Simulation summary

r2SCAN run on vacancy-ordered double perovskite K2SnBr6 in Fm-3m, No. 225, (001) biaxial strain, ε = +1.6% finished: mass per unit volume = 3.683 g/cc, mean nearest-neighbour (NN) spacing = 2.871 angstrom, d_min(Br–first shell) = 2.608 angstrom, longest Br bond length in the first coordination shell = 2.624 angstrom, lattice strain perpendicular to the (001) planes = -1.781 % [experiment: unstrained K2SnBr6 (phase not stated): density = 3.783 g/cm³]
PBEsol run on Pb2HfTiO6 in Fm-3m, No. 225, (001) biaxial strain, ε = +1.5% finished: mass per unit volume = 9.290 g/cc, mean nearest-neighbour (NN) spacing = 2.147 angstrom, d_min(Pb–first shell) = 2.845 angstrom, longest Pb bond length in the first coordination shell = 2.879 angstrom, lattice strain perpendicular to the (001) planes = -0.956 %
LDA run on GaAlP2 in P-4m2, No. 115 finished: mass per unit volume = 3.307 g/cc, mean nearest-neighbour (NN) spacing = 2.346 angstrom, unit-cell edge length a = 3.835 angstrom, cell length c = 5.417 angstrom, average distance from the P site to its 4 nearest neighbors = 2.348 angstrom
r2SCAN run on TaSe4 in P4/mcc, No. 124 finished: mass per unit volume = 7.199 g/cc, mean nearest-neighbour (NN) spacing = 2.576 angstrom, unit-cell edge length a = 5.969 angstrom, cell length c = 6.434 angstrom, average distance from the Se site to its 5 nearest neighbors = 2.796 angstrom